Calculated properties

LaLuAg2O2 (Imma) / r²SCAN (remark: doubtful: the cell and its end members may not have kept one structure) / mixing enthalpy with respect to P4/nmm LaAgO and P4/nmm LuAgO 10.44 meV per atom